DFT results

When TiMnCo2 (P4/mmm) is calculated with r²SCAN + SOC, the orbital moments (spins along c, Mn) is 0.016 μB, the orbital moments (spins along a, Ti) is -0.015 μB and the orbital moments (spins along a, Mn) is 0.014 μB.

When N vacancy in Ca4PdN2 (Cmcm) is calculated with HSE06 (remark: further charges may be stable), the transition level above valence band (+2/+1) is 0.18 eV and the transition level below conduction band (+2/+1) is 0.58 eV.

We ran r²SCAN + SOC on n-type carriers in potassium pyruvate (P21/c) and found that its Seebeck coefficient at 900 K (doping 1e+18 per cm³) is -761 μV/K, its Seebeck coefficient at 900 K (doping 1e+19 per cm³) is -562 μV/K, its Seebeck coefficient at 900 K (doping 1e+20 per cm³) is -364 μV/K and its Seebeck coefficient at 900 K (doping 1e+21 per cm³) is -172 μV/K.

When BaZnB2O5 (C2) is calculated with r2SCAN, the rms displacement at 298 K (Ba, a) is 0.100 Å, the rms displacement at 298 K (Ba, b) is 0.103 Å, the rms displacement at 298 K (Ba, c) is 0.098 Å, the rms displacement at 298 K (Zn, a) is 0.089 Å, the rms displacement at 298 K (Zn, b) is 0.082 Å and the rms displacement at 298 K (Zn, c) is 0.149 Å.